Computed values

[HSE06 on r2SCAN+rVV10 geometries] polar orthorhombic (Pca21) HfO2 with Gd on 12.5% of the cation sites and compensating vacancies on 3.12% of the O sites, (111) film at +2% biaxial strain, one quasi-random Hf28Gd4O62 cell (remark: not checked against measurements; 4f levels left out): theoretical band gap (counting any defect levels) = 5.37 eV
[PBEsol on r2SCAN geometries] MoP (P-6m2), Ni on P's site (remark: not checked against measurements): solution energy (against bulk Ni and bulk P) = 2.61 eV